First-principles data

r2SCAN meta-GGA run on HfZrSbAs (P63mc) finished: unscreened intraband plasma energy = 2.52 eV, minimum unscreened ħω_p over polarizations = 2.17 eV, lowest plasmon frequency = 18.19 eV, solar absorptance at zero transmittance = 48 %, fraction of daylight transmitted by a 10-nm-thick film = 27 %, bandwidth of hyperbolic dispersion = 0.00 eV
r2SCAN meta-GGA run on B₄Ru₄Sr (No. 86) finished: unscreened intraband plasma energy = 2.28 eV, minimum unscreened ħω_p over polarizations = 2.11 eV, lowest plasmon frequency = 18.92 eV, solar absorptance at zero transmittance = 48 %, fraction of daylight transmitted by a 10-nm-thick film = 23 %, bandwidth of hyperbolic dispersion = 0.00 eV
r2SCAN meta-GGA run on Co₂MoTi₃ (No. 123) finished: unscreened intraband plasma energy = 3.80 eV, minimum unscreened ħω_p over polarizations = 1.61 eV, lowest plasmon frequency = 13.96 eV, solar absorptance at zero transmittance = 40 %, fraction of daylight transmitted by a 10-nm-thick film = 17 %, bandwidth of hyperbolic dispersion = 0.00 eV
r2SCAN meta-GGA run on TiSn2 (Fddd) finished: unscreened intraband plasma energy = 3.40 eV, minimum unscreened ħω_p over polarizations = 2.69 eV, lowest plasmon frequency = 14.96 eV, solar absorptance at zero transmittance = 42 %, fraction of daylight transmitted by a 10-nm-thick film = 23 %, bandwidth of hyperbolic dispersion = 0.00 eV
r2SCAN meta-GGA run on In₄IrY (No. 63) finished: unscreened intraband plasma energy = 4.58 eV, minimum unscreened ħω_p over polarizations = 3.54 eV, lowest plasmon frequency = 12.61 eV, −ε1/ε2 at 633 nm = 0.05, solar absorptance at zero transmittance = 39 %, fraction of daylight transmitted by a 10-nm-thick film = 19 %
r2SCAN meta-GGA run on YbNiGe (Pnma) finished: unscreened intraband plasma energy = 2.95 eV, minimum unscreened ħω_p over polarizations = 2.24 eV, lowest plasmon frequency = 15.64 eV, solar absorptance at zero transmittance = 45 %, fraction of daylight transmitted by a 10-nm-thick film = 32 %, bandwidth of hyperbolic dispersion = 0.00 eV
r2SCAN meta-GGA run on Mg₃N₆Sc₂Ta (No. 12) finished: unscreened intraband plasma energy = 2.83 eV, minimum unscreened ħω_p over polarizations = 2.39 eV, lowest plasmon frequency = 1.39 eV, width Δ(ħω) of the transparency band above the plasmon = 0.00 eV, solar absorptance at zero transmittance = 70 %, fraction of daylight transmitted by a 10-nm-thick film = 81 %
r2SCAN meta-GGA run on CoIr2Ga3 (P4/mmm) finished: unscreened intraband plasma energy = 4.45 eV, minimum unscreened ħω_p over polarizations = 2.81 eV, lowest plasmon frequency = 20.52 eV, −ε1/ε2 at 633 nm = 0.04, solar absorptance at zero transmittance = 45 %, fraction of daylight transmitted by a 10-nm-thick film = 30 %
r2SCAN meta-GGA run on CaNi₄Sn₂Y (No. 187) finished: unscreened intraband plasma energy = 5.18 eV, minimum unscreened ħω_p over polarizations = 3.95 eV, lowest plasmon frequency = 13.27 eV, −ε1/ε2 at 633 nm = 0.26, solar absorptance at zero transmittance = 42 %, fraction of daylight transmitted by a 10-nm-thick film = 39 %
r2SCAN meta-GGA run on CPRu₂Sm (No. 63) finished: unscreened intraband plasma energy = 3.16 eV, minimum unscreened ħω_p over polarizations = 2.38 eV, lowest plasmon frequency = 18.99 eV, solar absorptance at zero transmittance = 47 %, fraction of daylight transmitted by a 10-nm-thick film = 24 %, bandwidth of hyperbolic dispersion = 0.02 eV
r2SCAN meta-GGA run on AuC₂CuSc₄ (No. 187) finished: unscreened intraband plasma energy = 2.92 eV, minimum unscreened ħω_p over polarizations = 2.22 eV, lowest plasmon frequency = 12.74 eV, solar absorptance at zero transmittance = 51 %, fraction of daylight transmitted by a 10-nm-thick film = 19 %, bandwidth of hyperbolic dispersion = 0.00 eV
r2SCAN meta-GGA run on Mg₂Pt₉Sn (No. 123) finished: unscreened intraband plasma energy = 4.33 eV, minimum unscreened ħω_p over polarizations = 3.42 eV, lowest plasmon frequency = 19.39 eV, solar absorptance at zero transmittance = 37 %, fraction of daylight transmitted by a 10-nm-thick film = 12 %, bandwidth of hyperbolic dispersion = 0.00 eV
r2SCAN meta-GGA run on BZr₂ (No. 63) finished: unscreened intraband plasma energy = 4.11 eV, minimum unscreened ħω_p over polarizations = 2.47 eV, lowest plasmon frequency = 18.10 eV, −ε1/ε2 at 633 nm = 0.19, solar absorptance at zero transmittance = 41 %, fraction of daylight transmitted by a 10-nm-thick film = 32 %
r2SCAN meta-GGA run on Ga₂Pd₈Te (No. 12) finished: unscreened intraband plasma energy = 4.54 eV, minimum unscreened ħω_p over polarizations = 3.72 eV, −ε1/ε2 at 633 nm = 0.20, solar absorptance at zero transmittance = 39 %, fraction of daylight transmitted by a 10-nm-thick film = 28 %, bandwidth of hyperbolic dispersion = 0.00 eV
r2SCAN meta-GGA run on In₃La₂Pd (No. 25) finished: unscreened intraband plasma energy = 3.43 eV, minimum unscreened ħω_p over polarizations = 1.92 eV, lowest plasmon frequency = 11.55 eV, −ε1/ε2 at 633 nm = 0.00, solar absorptance at zero transmittance = 45 %, fraction of daylight transmitted by a 10-nm-thick film = 28 %
r2SCAN meta-GGA run on Ti3O (P-31c) finished: unscreened intraband plasma energy = 1.49 eV, minimum unscreened ħω_p over polarizations = 1.16 eV, lowest plasmon frequency = 9.67 eV, solar absorptance at zero transmittance = 43 %, fraction of daylight transmitted by a 10-nm-thick film = 21 %, bandwidth of hyperbolic dispersion = 0.00 eV
r2SCAN meta-GGA run on BaCaPdAu (R3m) finished: unscreened intraband plasma energy = 3.53 eV, minimum unscreened ħω_p over polarizations = 3.39 eV, lowest plasmon frequency = 7.78 eV, −ε1/ε2 at 633 nm = 0.42, solar absorptance at zero transmittance = 47 %, fraction of daylight transmitted by a 10-nm-thick film = 43 %
r2SCAN meta-GGA run on AgAlY₂ (No. 123) finished: unscreened intraband plasma energy = 4.23 eV, minimum unscreened ħω_p over polarizations = 4.12 eV, lowest plasmon frequency = 12.20 eV, −ε1/ε2 at 633 nm = 0.04, solar absorptance at zero transmittance = 48 %, fraction of daylight transmitted by a 10-nm-thick film = 31 %
r2SCAN meta-GGA run on AlIrPdSc (No. 216) finished: unscreened intraband plasma energy = 5.89 eV, lowest plasmon frequency = 15.56 eV, −ε1/ε2 at 633 nm = 0.29, solar absorptance at zero transmittance = 40 %, fraction of daylight transmitted by a 10-nm-thick film = 45 %, average interband dielectric loss factor ε″ over the 800–2500 nm band = 29
r2SCAN+rVV10 run on BaCuIrSr (No. 160) finished: unscreened intraband plasma energy = 2.10 eV, minimum unscreened ħω_p over polarizations = 1.85 eV, lowest plasmon frequency = 8.86 eV, solar absorptance at zero transmittance = 50 %, fraction of daylight transmitted by a 10-nm-thick film = 38 %, bandwidth of hyperbolic dispersion = 0.00 eV
r2SCAN meta-GGA run on Hf₄RuZn₃ (No. 123) finished: unscreened intraband plasma energy = 2.27 eV, minimum unscreened ħω_p over polarizations = 2.18 eV, lowest plasmon frequency = 15.78 eV, solar absorptance at zero transmittance = 45 %, fraction of daylight transmitted by a 10-nm-thick film = 19 %, bandwidth of hyperbolic dispersion = 0.00 eV
r2SCAN meta-GGA run on In₃Mg₂Pd₃ (No. 193) finished: unscreened intraband plasma energy = 4.69 eV, minimum unscreened ħω_p over polarizations = 4.62 eV, lowest plasmon frequency = 11.91 eV, −ε1/ε2 at 633 nm = 0.72, solar absorptance at zero transmittance = 31 %, fraction of daylight transmitted by a 10-nm-thick film = 20 %
r2SCAN+rVV10 run on Bi₂InY (No. 123) finished: unscreened intraband plasma energy = 7.31 eV, minimum unscreened ħω_p over polarizations = 7.10 eV, lowest plasmon frequency = 13.64 eV, −ε1/ε2 at 633 nm = 0.74, solar absorptance at zero transmittance = 26 %, fraction of daylight transmitted by a 10-nm-thick film = 25 %
r2SCAN meta-GGA run on Y6Pt5Au (Cmmm) finished: unscreened intraband plasma energy = 6.29 eV, minimum unscreened ħω_p over polarizations = 6.14 eV, lowest plasmon frequency = 10.97 eV, −ε1/ε2 at 633 nm = 0.25, solar absorptance at zero transmittance = 38 %, fraction of daylight transmitted by a 10-nm-thick film = 46 %